Simulation summary

Al1 C4 Si1 Zr6 in P-6m2 by PET-OMat-S (machine-learned potential) → volume 16 Å³/atom
In1 S1 Sb1 Te2, sheet by HSEsol (remark: doubtful) → ionization energy 5.8 eV